Calculated properties

Q: What does HSE06 give for yttrium-doped wurtzite Ga<sub>0.75</sub>Sc<sub>0.25</sub>N (12.5% of cation sites) (cell and ions relaxed to zero stress, single Ga<sub>30</sub>Sc<sub>12</sub>Y<sub>6</sub>N<sub>48</sub> SQS cell) (remark: not checked against measurements)?
A: The static k value perpendicular to the c-axis at fixed strain is 10.74 and the static k value along c at fixed strain is 14.53.

Q: What does LAK give for an extra N atom at an interstitial site in an m-HfO<sub>2</sub>(010) stack between TiN(001) electrodes, O-enriched by 3.7 per nm² (interface 1, 1.7 Å from the electrode's surface plane, 9.4×10¹³ /cm²) (remark: one site in one model)?
A: The Bader charge transfer from defect to electrode, in electrons gained by the electrode is -1.25 and the atoms-in-molecules (AIM) net charge on the nitrogen atom is -1.40 e.

Task: estimate the r2SCAN + spin-orbit coupling result for Ti<sub>2</sub>Rh in I4/mmm (remark: not checked against measurements).
Answer: squared Drude plasma frequency (ħω_p)² along a 18.7 eV² and squared Drude plasma frequency (ħω_p)² along c 10.4 eV²

Task: estimate the rev-vdW-DF2 result for CO(ads) on Ru(10-15) (slab cell with a surface area of 1.35 nm²).
Answer: φ (coverage 15.5 nm⁻²) 6.63 eV and adsorbate Bader charge, averaged over the adlayer, at 15.5 adsorbates/nm² -0.34 e

Q: What does DD-PBE0 give for interstitial O in amorphous Ga-Zn-O with an Ga/Zn atomic ratio of 1/5 (site optimized at q = 0 to a peroxide unit, with Zn neighbors 1.94 and 2.00 Å from one O and 1.96 and 1.97 Å from the other) (remark: a learned potential made the glass; not checked against measurements, and a related check on crystals missed; a single hole may be bound too weakly; one site in one model)?
A: The E<sub>c</sub> − ε(0/-1) is 1.27 eV, the E<sub>c</sub> − ε(-1/-2) is 1.91 eV, the acceptor ionization energy (0/-1) is 2.38 eV and the ε(-1/-2) − E<sub>v</sub> is 1.74 eV.

Q: What does r2SCAN+rVV10 give for pseudomorphic Nb on Ir(110)?
A: The coherency strain relative to fcc (110) with the same volume per atom (tensile positive) is -7.6 %.

Q: What does HSE06 give for monoclinic (P21/c) HfO2 with Sr on 9.38% of the cation sites and compensating vacancies on 4.69% of the O sites (stress-free, one quasi-random Hf29Sr3O61 cell) (remark: not checked against measurements)?
A: The one third of the trace of the optical dielectric tensor is 4.11.

Q: What does r²SCAN give for an O atom (bonded to 2 In, 1 Ga and 1 Zn; 2.52 Å from the defect) at interstitial H (charge -1; as H on metal; nearest metals In at 1.8 Å, In at 1.9 Å, Ga at 2.7 Å, Ga at 3.2 Å and In at 3.4 Å) in non-crystalline In–Ga–Zn oxide with [In]:[Ga]:[Zn] = 2:2:1 (remark: such values missed their lab check; a learned potential made the glass; usually not the lowest form at this charge)?
A: The ¹⁷O QCC (C_Q) is -2.08 MHz and the quadrupolar asymmetry is 0.84.

Q: What does LDA give for (Ba, H) co-doped anatase TiO<sub>2</sub> (1 Ba_Ti + 2 H_i in 16 f.u.) (minimum-energy configuration among those examined, no residual stress, sp. gr. C2, anatase parent-cell axes (a ≤ b), monodomain at constant strain and 0 K) (remark: the same calculation in r2SCAN+rVV10 missed its lab check)?
A: The b-axis large-signal dielectric constant κ for a ±1 MV/cm field swing is 37.8, the induced polarization ΔP<sub>b</sub> at 1 MV/cm (E ∥ b, polarity with the weaker response) is 3.26 μC/cm², the W<sub>st</sub> (1 MV/cm, E ∥ b, stiffer sense) is 1.63 J/cm³, the ΔP<sub>b</sub> from 0 to 1 MV/cm (E ∥ b, softer sense) is 3.27 μC/cm² and the energy storage density at 1 MV/cm along b, in the softer direction is 1.63 J/cm³.

Task: estimate the r2SCAN on r2SCAN+rVV10 geometries result for a surface O atom (bonded to 3 Ru; 3.2 Å below the surface's top heavy atom; one of 6 alike) of clean RuO<sub>2</sub>(110).
Answer: atoms-in-molecules (AIM) charge on O in the ground state -0.81 e and final-state Bader charge of O, including the core-hole charge -0.61 e

Task: estimate the ωB97M-V//r2SCAN+rVV10 result for (tert-butyl)phosphine adsorbed on dehydrated a-SiO<sub>2</sub> (1.4 free OH nm⁻², strained and exposed Si) (in-plane cell area 1.45 nm²) (remark: not checked against measurements; one patch of a glass that a learned potential made; the slab has a lower form).
Answer: adsorption energy for molecular (undissociated) adsorption, negative if favourable -1.20 eV

Task: estimate the HSE06 result for a native O interstitial in m-hafnia (charge +1, spin 1/2, about C1 symmetry, nucleus: O with 3 Hf at 2.07 to 2.13 Å and 1 O at 2.20 Å, 2.2 Å from the atom with the most spin).
Answer: principal component of A(¹⁷O) with the smallest absolute value -0.47 MHz, intermediate-magnitude principal value of the ¹⁷O hyperfine tensor -0.83 MHz, ¹⁷O A-tensor eigenvalue of largest magnitude -103 MHz and A<sub>iso</sub>^core(¹⁷O) 29.0 MHz

Q: What does LAK on r2SCAN geometries give for 4H-SiC:Ga (P63mc, 1.56% of Si sites, [Ga] = 7.6×10²⁰ cm⁻³) (periodic neutral impurity centers of 3m symmetry, hexagonal site with a first shell of 4 C, pristine r2SCAN lattice vectors, non-SOC calculation) (remark: not checked against measurements; another form is close in energy, and other methods may prefer it)?
A: The p/N<sub>A</sub> is 1.

Task: estimate the scalar-relativistic LDA result for an isolated pair of neutral Rh atoms (lowest electronic state found, spin-unrestricted) (remark: unlike r2SCAN's).
Answer: N<sub>α</sub> − N<sub>β</sub> at R = 1.2 Å 0.00 and N<sub>α</sub> − N<sub>β</sub> at R = 1.3 Å 0.00

Task: estimate the PW6B95-D3(BJ)//ωB97X-D3(BJ) result for the gas-phase insertion Pt(CH3)3Cp + SiH2 → Pt(SiH2CH3)(CH3)2Cp (remark: the same calculation in ωB97M-V missed its lab check on transition metals' reaction enthalpies).
Answer: molar reaction enthalpy Δ<sub>r</sub>H at T = 298 K -354.6 kJ/mol

Q: What does r²SCAN give for oxygen vacancy (V_O) in amorphous gallium zinc oxide with Ga:Zn = 1:1 (N = 162 atoms, sample 6) (remark: a learned potential made the glass; not checked against measurements)?
A: The average site energy over all O sites, referenced to the lowest-energy configuration found, q = +2, local relaxation only is 1.87 eV and the standard deviation of the site-resolved energy over all O sites for q = +2, each only locally relaxed is 0.82 eV.

Q: What does optB88-vdW//rev-vdW-DF2 give for the Ni<sub>2</sub>Al<sub>3</sub> (01-11) surface in P-3m1 (outer planes as cut: Ni/Al/Al/Ni at depths of 0.0/0.4/1.4/1.8 Å, axes: 4.0 × 4.0 × 4.9 Å) (remark: not checked against measurements)?
A: The surface energy σ (at mid-range chemical potentials) is 2.41 J m-2.

Task: estimate the r2SCAN+rVV10 result for Ga,Nb-codoped polar orthorhombic Hf<sub>0.5</sub>Zr<sub>0.5</sub>O<sub>2</sub> (Pca2₁) with 12.5% Ga and 12.5% Nb on the cation sites (no applied stress, Hf<sub>12</sub>Zr<sub>12</sub>Ga<sub>4</sub>Nb<sub>4</sub>O<sub>64</sub> quasirandom supercell (one configuration), homogeneous reversal via polar-spacer layer interchange) (remark: not checked against measurements).
Answer: energy of the switched state relative to the initial state, with the dopant sites unchanged 11.8 meV per formula unit and spontaneous polarization P<sub>s</sub> (half the switched charge along c) 42.3 μC/cm²

Task: estimate the r2SCAN on r2SCAN+rVV10 geometries result for the reaction Si-O + NH3 → Si-NH2 + H-O of one molecule with one Si-O bond in amorphous SiOₓ with x = 1.75 (modelled as Si40O70) (at one 1.63 Å bond picked as typical, with the attacked Si bonded to 3 O and 1 Si, and the leaving O to 2 Si at an angle of 147° to the bond) (remark: barely checked against measurements; the glass is a bond-switching model; other bonds change too; probably about 0.2 eV too low, to judge by coupled cluster on molecules; includes the molecule's move from another atom, where it may react more easily; the attacked bond doesn't fully break).
Answer: reaction barrier measured from the molecule's most stable state beside the bond 2.02 eV

Task: estimate the r2SCAN+rVV10 result for gallium-doped wurtzite AlN (16.7% of cation sites) (cell and ions relaxed to zero stress, single Al<sub>40</sub>Ga<sub>8</sub>N<sub>48</sub> SQS cell).
Answer: static k value perpendicular to the c-axis at fixed strain 8.03 and static k value along c at fixed strain 9.31

Q: What does HSE06 give for Al on Ti's site in tetragonal SrTiO3 in I4/mcm (charge 0, spin 1/2, about C1 symmetry, nucleus: O with 2 Ti at 1.95 to 2.01 Å and 2 Sr at 2.64 to 2.65 Å, 2.72 Å from the atom with the most spin) (remark: this charge is never the stable one; some of the distortion may be the host's own)?
A: The ¹⁷O isotropic hyperfine coupling constant is -9.46 MHz, the electron–nuclear dipolar coupling constant T for ¹⁷O (A∥ = A<sub>iso</sub> + 2T) is -11.4 MHz, the ¹⁷O quadrupolar coupling constant C<sub>Q</sub> is -1.72 MHz, the η<sub>EFG</sub> is 0.82, the atomic spin population (Voronoi partitioning) is 0.066 electrons and the s-orbital spin population in the atom's PAW sphere is 0.002 electrons.

Q: What does scalar-relativistic CCSD(T) give for the isolated neutral Mg–V diatomic system (lowest electronic state found, relative to the separated-atom limit) (remark: not checked against measurements)?
A: The pair interaction energy at an interatomic distance of 0.45 Å is 821.3 eV, the pair interaction energy at an interatomic distance of 0.5 Å is 600.0 eV, the pair interaction energy at an interatomic distance of 0.6 Å is 346.4 eV, the pair interaction energy at an interatomic distance of 0.7 Å is 219.8 eV, the pair interaction energy at an interatomic distance of 0.9 Å is 100.3 eV and the pair interaction energy at an interatomic distance of 1 Å is 65.33 eV.

Q: What does PBEsol on r2SCAN+rVV10 geometries give for an m-HfO<sub>2</sub> (-111) slab in vacuum (P21/c, 6 cation layers) (2×1 cell, bare, doped with 2 Al for Hf and 1 O vacancy per 87 Å² cell, dopants in the middle layers) (remark: not checked against measurements)?
A: The dissolution energy of α-Al₂O₃ in the host, with monoclinic HfO<sub>2</sub> expelled is 1.529 eV per Al and the absolute difference in vacuum-level step between the doped and undoped films is 0.02 eV.

Q: What does ωB97X-D3(BJ) give for the gas-phase protonolysis TS for Zn(CH<sub>3</sub>)<sub>2</sub> + HCl → Zn(CH<sub>3</sub>)Cl + CH<sub>4</sub> (on the S = 0 spin surface)?
A: The modulus of the imaginary frequency ω‡ is 993 cm^-1 and the q<sub>Hirshfeld</sub> (first reactant fragment) is 0.16 e.

Q: What does B3LYP-D4/C-PCM give for the first intermediate in the cleavage of the Si–O bond of the SiO<sub>2</sub> cluster model Si(OSiH<sub>3</sub>)F<sub>2</sub>-OSiH<sub>3</sub> by HF in aqueous solution (3 further explicit waters, etchant at 1 mol/L, associative path; at this point: adduct)?
A: The internuclear distance of the scissile Si–O bond to the leaving group is 1.671 Å.

Q: What does RPBE on r2SCAN geometries give for the coherent twin boundary through the anions on (111) in titanium nitride (TiN) in Fm-3m (remark: not checked against measurements)?
A: The planar fault energy is 597 mJ/m².

Q: What does RPBE ΔSCF on r2SCAN+rVV10 geometries give for a C atom (in C2H5; bonded to 2 H and C, and to Si of the surface) of reacted GaEt3 (split into C4H10Ga (on Co and Si) and C2H5 (on Si)) on CoSi<sub>2</sub>(111) without adsorbates, its outer trilayer consisting of one Co plane between two Si planes (at a coverage of 0.91/nm²) (remark: not checked against measurements; other products may be lower)?
A: The core-level C 1s binding-energy shift (relative to C bonded to 2 H, C and Ga in gaseous GaEt3, after adding the adsorbate-free surface's work function) is -1.02 eV.

Task: estimate the ωB97M-V//ωB97X-D3(BJ) result for gaseous SiH2(iBu) (name: dihydrido(isobutyl)silicon) (remark: not checked against measurements).
Answer: IE_v 7.76 eV, adiabatic ionization potential 6.63 eV, EA (vertical) 0.68 eV and vertical detachment energy of the anion 1.79 eV

Q: What does LC-ωPBE-D3(BJ)/SMD//B3LYP-D4 give for Si nitride Si-N scission by HF (SiF<sub>3</sub>-NH<sub>2</sub> cluster, aqueous phase) (extra explicit waters: 3, etchant: 1 M, mechanism: associative) (remark: this method missed its lab check; ωB97M-V's Si-N barriers are far below those from measured etch rates)?
A: The Gibbs free energy barrier at 25 °C (largest rise from the reactants or any preceding minimum) is 76.9 kJ/mol and the log10 of the reaction rate per bond in 1/s from the Eyring equation at 25 °C with 1 M etchant is -0.7.

Q: What does r²SCAN give for an O atom (neighbours Ga at 1.86 Å (which has 4 O), Zn at 1.95 Å (4 O), Zn at 2.00 Å (3 O), Zn at 2.24 Å (4 O); 2.69 Å from the defect) at an O vacancy (charge 0; the missing O was bonded to 4 Zn; nearest metals Zn at 1.6 Å, Zn at 1.7 Å, Zn at 1.8 Å, Zn at 1.9 Å and Zn at 2.7 Å) in non-crystalline In–Ga–Zn oxide with [In]:[Ga]:[Zn] = 1:3:6 (remark: such values missed their lab check; a learned potential made the glass)?
A: The ¹⁷O QCC (C_Q) is 3.23 MHz and the quadrupolar asymmetry is 0.35.

Q: What does HSE06+rVV10 on r2SCAN+rVV10 geometries give for one Pd atom on free-standing pristine graphene, at 4% biaxial tension (remark: not checked against measurements)?
A: The penetration barrier through the sheet from the landing site is 9.89 eV.

Q: What does RPBE ΔSCF on r2SCAN+rVV10 geometries give for a surface Ru atom (bonded to 6 Al and 4 Ru, and to 2 C of the adsorbate; 0.2 Å above the adsorbate-free surface's top heavy atom) beside intact adsorbed tricarbonyl(2,3-dimethylbutadiene)ruthenium on clean RuAl(110) (at a coverage of 1.00/nm²) (remark: its lab check passed, but had no case like this; at best metastable, as a reacted form is lower)?
A: The ruthenium 3d5/2 core-electron binding energy shift (ΔCEBE) from the same level in the substrate is 0.56 eV.